intermetallic Ta2Ni3PdAu2 [No. 24] | r2SCAN+rVV10 | density of states within about 0.4 eV of the Fermi level 0.633 states/eV per atom
intermetallic V3Pd7 [No. 12], moments aligned ferromagnetically | DFT-LDA | density of states within about 0.4 eV of the Fermi level 1.119 states/eV per atom | spin polarisation near the Fermi level 43.36 % | largest spin moment on one atom 1.258 μB
intermetallic ZrAuGa [No. 187] | HSEsol | density of states within about 0.4 eV of the Fermi level 0.226 states/eV per atom
MgFe2B2 [I4/mmm] | PBEsol+SOC | density of states within about 0.4 eV of the Fermi level 0.508 states/eV per atom | largest spin moment on one atom 1.331 μB | largest orbital moment on one atom, in size 0.042 μB
HfS4Se2Sn3Te2 [No. 8], -2.4% (001) biaxial strain | DFT-LDA | density of states within about 0.4 eV of the Fermi level 0.258 states/eV per atom
C8H6N2O2Te4 [No. 2], -2% (010) biaxial strain | r2SCAN meta-GGA | density of states within about 0.4 eV of the Fermi level 0.084 states/eV per atom
intermetallic Ti6Cr7 [No. 166] | r2SCAN meta-GGA | density of states within about 0.4 eV of the Fermi level 0.957 states/eV per atom
SrPd4O8 [R-3m], on the lattice of SrNi4O8 | SCAN+rVV10 (remark: doubtful: the cells may be in different spin or electronic states, so their differences needn't come from the stated change) | density of states within about 0.4 eV of the Fermi level 0.682 states/eV per atom
tantalum platinum selenide (TaPt3Se8) [No. 12], ε_[001] = -0.8%, uniaxial | r2SCAN meta-GGA | density of states within about 0.4 eV of the Fermi level 0.258 states/eV per atom
PtIr5Al6 [Cmmm] | DFT (PBEsol) | density of states within about 0.4 eV of the Fermi level 0.249 states/eV per atom
nickel bismuth oxide (NiBi2O6) [No. 136], non-spin-polarized | r2SCAN meta-GGA | density of states within about 0.4 eV of the Fermi level 0.418 states/eV per atom
GePd2SiV2 [No. 26], cell parameters taken from Ta2Pd2GeSi | AM05 | density of states within about 0.4 eV of the Fermi level 0.989 states/eV per atom | spin polarisation near the Fermi level 34.95 % | largest spin moment on one atom 0.905 μB
covellite copper(II) sulphide | r2SCAN meta-GGA | density of states within about 0.4 eV of the Fermi level 0.320 states/eV per atom
intermetallic NiIn5 [No. 51] | DFT-LDA | density of states within about 0.4 eV of the Fermi level 0.428 states/eV per atom
magnesium molybdenum nitride (Mg3MoN3) [No. 63], biaxially strained by +1.6% in the (001) plane, cell otherwise fixed | HSE06 hybrid DFT | density of states within about 0.4 eV of the Fermi level 0.082 states/eV per atom
TiWNi2Si2 [P21/m], at 5 GPa | r2SCAN meta-GGA | density of states within about 0.4 eV of the Fermi level 0.578 states/eV per atom